Simulation summary

rev-vdW-DF2 run on InBN2 (space group P-6m2), on the lattice of GaBN2 finished: DOS near EF (about ±0.2 eV) = 0.201 states/eV per atom, Fermi velocity averaged over the Fermi surface = 3.837 10⁵ m/s
r2SCAN run on Si₄GeSn₃ (space group No. 3), +3% uniaxial deformation along [010], cell otherwise fixed finished: DOS near EF (about ±0.2 eV) = 0.019 states/eV per atom, strain energy per atom = 7.679 meV per atom, σ_uniaxial (tensile > 0) = 3.274 GPa
PBE run on HfSeTe (space group No. 156) finished: DOS near EF (about ±0.2 eV) = 0.217 states/eV per atom, Fermi velocity averaged over the Fermi surface = 4.196 10⁵ m/s
RPBE run on Ag₂AuSn (space group No. 25), at the lattice parameters of Ag₂CuSn finished: DOS near EF (about ±0.2 eV) = 0.259 states/eV per atom